DFT-PBEsol run on ZrTi2TaGe2 (P4mm) finished: bulk elastic modulus = 158 GPa
DFT-PBEsol run on HfAuAl (F-43m) (remark: doubtful) finished: mean clamped-ion dielectric constant = 21.24, polarization-averaged long-wavelength refractive index = 4.609